First-principles data

Calculations on CsSn7Se8S6 (space group R-3) with r²SCAN+rVV10 yield a volume of 32.8 Å³/atom.
With r2SCAN meta-GGA, we obtain for the (110) face of NbO-type molybdenum mononitride a work function of 4.09 eV. In the lab, MoN (phase not stated) shows a work function of 5.33 eV (capacitor top electrode material).
Calculations on the (311) face of Ti<sub>4</sub>Ta<sub>7</sub>WRe<sub>3</sub>Al (space group Fm-3m) with GGA-PBEsol yield a surface energy of 2.80 J/m2.
Calculations on BaGa<sub>8</sub> (space group I4/mmm) with r2SCAN meta-GGA yield a formation energy of -0.07 eV/atom.